r²SCAN predicts that an In atom (neighbours O at 2.09, 2.10, 2.13 and 2.18 Å; nearest metal In at 3.04 Å; 2.18 Å from the defect) at an O vacancy (charge +1; the missing O was bonded to 4 In; nearest metals In at 2.2 Å, In at 2.3 Å, In at 2.5 Å, In at 2.5 Å and Ga at 3.5 Å) in low-density a-InGaZnO4 (ρ = 5.53 g/cm³) (remark: not checked against measurements; a learned potential made the glass; this method's Ga and In couplings were 30 to 70% too small in two measured radicals; the isotropic part lacks core polarization; this form is never the stable one in HSE06) has an isotropic ¹¹⁵In hyperfine coupling of 1828 MHz, a principal ¹¹⁵In hyperfine value (smallest in size) of 1786 MHz, a principal ¹¹⁵In hyperfine value (middle in size) of 1792 MHz and a principal ¹¹⁵In hyperfine value (largest in size) of 1906 MHz.